Q: What does DLPNO-CCSD(T)/CBS//B3LYP-D4 plus ωB97M-V/SMD solvation with no outer waters give for [Hg(NH3)(H2O)5]²⁺ + NH3 = [Hg(NH3)2(H2O)3]²⁺ + 2 H2O (aqueous) (remark: the same calculation in ωB97M-V/SMD missed its lab check; the method's mean absolute error on like measurements is 9.5 log units)?
A: The log10 of the complex formation constant at 25 °C is 14.6.

Task: estimate the optB88-vdW//rev-vdW-DF2 result for adsorbed NiCl on NiAl(110) (mixed Al/Ni termination, CH precoverage 6.4 nm⁻²) (0.94 nm² cell) (remark: the same calculation in rev-vdW-DF2 missed its lab check on clean surfaces; the surface itself rearranges; the layer rearranges into a lower form than its reference).
Answer: formation energy with Ni(s), HCl(g) and H2(g) as reference states -0.63 eV and coverage-induced change in adsorption energy from the clean surface (positive if weaker) -0.04 eV

Task: estimate the transition-state theory on RPBE//r2SCAN+rVV10 result for the reaction NH3(g) + CH3* → NH2* + CH4(g) (exchange with a surface group; the molecule's H atom bonds to the surface group's C atom, and the rest of the molecule stays on the surface) at a surface Ga atom on H/GaN(0001) (adsorbed H outside the reacting site, 1 In atom in the nearest like top-layer site not bonded to it) (H on three top atoms in four, a neighbouring Ga bears H, 1.05 nm² cell) (remark: not checked against measurements).
Answer: log10 of the reaction rate per free site in s⁻¹ from the gas at 1 Torr and 700 °C -0.2, log10 of the reaction rate per free site in s⁻¹ from the gas at 1 Torr and 900 °C 0.2, log10 of the reaction rate per free site in s⁻¹ from the gas at 1 Torr and 1100 °C 0.5, log10 k_ads→TS (k in s⁻¹) at 700 °C 5.8, log10 k_ads→TS (k in s⁻¹) at 900 °C 7.0 and log10 k_ads→TS (k in s⁻¹) at 1100 °C 7.8

Q: What does ωB97M-V/SMD//B3LYP-D4 give for the cleavage of the Si–Ge bond by aqueous OH⁻ in the SiH2(GeH3)-GeH3 cluster model of SiGe (3 further explicit waters, etchant at 1 mol/L, associative path) (remark: this method missed its lab check)?
A: The electronic energy ΔE of the prereaction complex referenced to the free reactants is -22.1 kJ mol⁻¹, the electronic energy of TS1 (Si–O bond formation) relative to the isolated reactants is -16.6 kJ mol⁻¹, the electronic energy of intermediate 1 (adduct) referenced to the infinitely separated reactants is -40.2 kJ mol⁻¹, the electronic energy of the second intermediate (bond cleaved, new group on the central atom) relative to the separated reactants is -52.3 kJ mol⁻¹, the electronic energy of the hydrogen-transfer transition state (TS3) referenced to the infinitely separated reactants is -25.1 kJ mol⁻¹ and the ΔE_elec of the product complex vs. separated reactants is -107.5 kJ mol⁻¹.